| compound | system | method | r_Ta–Cl (breaking bond) [Å] | Ta–Cl Mayer BO (bond being broken) | d(C–Cl) of the forming bond [Å] | Mayer bond order of the incipient C···Cl bond |
|---|---|---|---|---|---|---|
| gas-phase abstraction TS connecting the reactants TaCl₅ + CH₃ to the products TaCl₄ + CH₃Cl | along the doublet reaction coordinate | ωB97X-D3(BJ) | 2.34 | 1.01 | 2.31 | 0.33 |